Calculated properties

HSEsol run on IrRhZnSi in F-43m, #216, (110) surface plane, 8.4 Å film finished: work function φ = 5.12 eV
HSE12s run on BaCu2Si in P6_3/mmc, #194, (11-20) surface plane, 10.3 Å film finished: work function φ = 2.82 eV
r²SCAN run on cobalt(II) selenide (CoSe) in R-3m, #166, 2D form, 1 layer finished: work function φ = 4.51 eV
DFT-LDA run on ZrCd3 in Pm-3m, (111) surface, 15.0 Å film finished: work function φ = 4.14 eV
r²SCAN run on Ca5PdAu4 in P4/mmm, #123, (110) surface plane, 5.0 Å film finished: work function φ = 2.61 eV
HISS run on titanium monofluoride (TiF), point defect Cl_F in a sheet, 1 in 18 finished: work function φ = 3.83 eV
HSE run on RuRh3 in P6_3/mmc, #194, (0001) surface plane, 6.5 Å film finished: work function φ = 5.22 eV
GGA-PBEsol run on YbPb3, (111)-oriented slab, about 8 Å thick finished: work function φ = 3.73 eV
DFT-LDA run on ordered Si0.5Sn0.5 in I2_13, #199, (001) surface plane, 14.3 Å film, hydrogen-capped finished: work function φ = 4.35 eV
r²SCAN run on Hf5C4N in I4/m, #87, (001) surface plane, 6.9 Å film finished: work function φ = 3.30 eV
HSE12s run on Ir4CoAl5 in P4/mmm, #123, (110) surface plane, 4.2 Å film finished: work function φ = 4.90 eV
r2SCAN+SOC run on CaLaSe2 in I4_1/amd, #141, (001) surface plane, 8.9 Å film (remark: doubtful) finished: work function φ = 2.19 eV
GGA-PBEsol run on Ag3CuAl3 in I4mm, #107, (110) surface plane, 6.3 Å film finished: work function φ = 4.49 eV
N12-SX run on IrSnSe in P2_1/c, #14, (110) surface plane, 8.6 Å film finished: work function φ = 5.07 eV
r²SCAN run on Fe2AgS3 in P2_1/c, #14, (010) surface plane, 9.2 Å film (remark: doubtful) finished: work function φ = 5.42 eV
r²SCAN run on Pd3Te2, (010)-oriented slab, about 11 Å thick, with S for the outermost Te finished: work function φ = 4.96 eV
HSE run on ordered BiSbSe1.5Te1.5, point defect I_Se (3-fold site) in a sheet, 1 in 6 (remark: doubtful) finished: work function φ = 4.43 eV
DFT-LDA run on Sc2NiAl4Ge2 in I4/mmm, #139, (101) surface plane, 7.8 Å film finished: work function φ = 4.09 eV
DFT-LDA run on RuNi4Al5 in P4/m, #83, (110) surface plane, 13.6 Å film finished: work function φ = 4.00 eV
HSE run on RhIn2 in Fm-3m, #225, (111) surface plane, 14.5 Å film finished: work function φ = 3.97 eV
HSE run on IrNi2Sb6 in P-31m, #162, (10-11) surface plane, 11.3 Å film finished: work function φ = 4.75 eV
GGA-PBEsol run on TaIr in Pmma, #51, (001) surface plane, 4.8 Å film finished: work function φ = 4.59 eV
r²SCAN run on Sc3Zn4Al2 in C2/m, #12, (110) surface plane, 7.7 Å film finished: work function φ = 4.13 eV
r²SCAN run on MgLaRhSi2 in I-4m2, #119, (100) surface plane, 6.2 Å film finished: work function φ = 3.70 eV